{"compound": "NiCo2Si6 (11-20) surface", "space_group": "P-3m1", "system": "3.8 Å thick film", "method": "DFT (r2SCAN)", "density of states within about 0.2 eV of the Fermi energy [states/eV per atom]": 0.475}